Computed values

MgZnSi2N4 in Pc by PET-OMAD-S (machine-learned potential) -> formation energy referenced to the Pna21 phases of MgSiN₂ and ZnSiN₂ -3.918 meV per atom
triclinic Mg₃ZnSi₄N₈ in P1 by r2SCAN (remark: doubtful: it includes the strain energy of another functional's geometry) -> formation energy referenced to the Pna21 phases of MgSiN₂ and ZnSiN₂ -1.237 meV per atom